At the PBE level, orthorhombic Ag5InSn2 (Pmm2) (+2.4% biaxial strain in the (010) plane, other dimensions held) shows a computed bandgap of 0.00 eV.
According to optB88-vdW, trigonal HfSSe (P3m1) has a computed bandgap of 0.72 eV.